DFT results

According to r2SCAN on r2SCAN+rVV10 geometries, a free-standing (001) film of 6 cation layers cut from tetragonal (P42/nmc) HfO2 (indexed on a 3.6 × 3.6 × 5.2 Å cell, with 1 × (O replaced by 2 Cl) on each face per 25 Å² cell) (remark: not checked against measurements; the bare film is only metastable; it may have no barrier to the lower form; only metastable) has a surface reaction energy for HCl on the bare film, per O swapped for 2 Cl with H2O eliminated (negative if downhill) of -0.038 eV. According to r2SCAN on r2SCAN+rVV10 geometries, a free-standing (011) film of 8 cation layers cut from polar orthorhombic (Pca21) Hf0.5Zr0.5O2 (polar axis c, Hf and Zr in alternate planes, 1×2 cell, with 3 × (OH⁻ added on the positive face and H⁺ added on the negative face) per 75 Å² cell) (remark: not checked against measurements; includes the effect of the field from its faces' net charge; the bare film is only metastable; it may have no barrier to the lower form; only metastable) has a formation energy per pair of surface charges from the clean film and H2O (negative when energetically favoured) of -2.464 eV. At the HSE06 on r2SCAN+rVV10 geometries level, a slab model of the tetragonal ZrO2 (110) surface (P42/nmc, free-standing, 6 cation layers) (Miller indices refer to a 3.6 × 3.6 × 5.2 Å cell, 2 O per 26 Å² cell on each surface replaced by 2 F each) (remark: not checked against measurements; the bare film is only metastable; it may have no barrier to the lower form; only metastable) shows a surface reaction energy for HF on the bare film, per O swapped for 2 F with H2O eliminated (negative if downhill) of -2.594 eV and a Δ(E_vac − E_VBM) relative to the bare film (bulk VBM, mean of the two faces) of 0.17 eV.